Simulation summary

| crystal | case | method | remark | log10 of the uptake rate on TiN(100) over that on Si3N4 (250 °C) | log10 of the uptake rate on TiN(100) over that on Si3N4 (350 °C) |
|---|---|---|---|---|---|
| bare TiN(100) versus amorphous Si3N4 with 4.3 NH2 and 4.3 NH per nm² | initial uptake of bis(cyclopentadienyl)ruthenium after the inhibitor aniline (100 Pa; a layer with a one-molecule gap in each cell wherever it stays), precursor at 10 Pa | transition-state theory on r2SCAN+rVV10 (no better than guessing on published processes) | this method missed its lab check on sticking probabilities; first steps on ideal surfaces, not a film's selectivity; one patch of a glass that a learned potential made; the slab has a lower form; this approach missed its lab check on selectivity; uptake on TiN(100) is rough | 19.1 | 16.2 |